First-principles data

| Crystal | Symmetry | System | Functional | Remark | ΔE$_{sub}$ [eV] |
|---|---|---|---|---|---|
| rhombohedral Ge1 N3 Sr3 | R$\bar{3}$ | germanium-site tin (SnGe), 1 in 6 | BLYP | doubtful: it includes the strain energy of another functional's geometry | 0.73 |
| Ga3Al2N4P | Cm | Mg substituting for Al (site 1 of 2), 1 in 6 | r²SCAN | - | 0.98 |